* In₂N₅Sc₃ (No. 12), neutral v_{N} (next to 1 In and 5 Sc), 30-atom supercell: PBE average outward movement of the atoms coordinating the defect site 0.059 angstrom, maximum atomic displacement in the host lattice 0.304 angstrom